Calculated properties

RPBE//r²SCAN+rVV10 gives the reaction 2 PC8H18O3* → PC8H18O2* + PC8H17O3* + HO* at a full inhibitor layer of octylphosphonic acid (bound by OctPO3H2 → PC8H18O3* + ½ H2; 5.4 per nm²) on clean Cu(111) surface (1.48 nm² cell) (remark: r2SCAN+rVV10 missed its lab check on layers' densities and losses; other bonds change too; the products may lie far above their lowest places) a ΔE$_{rxn}$ (adsorbed products) of 2.89 eV.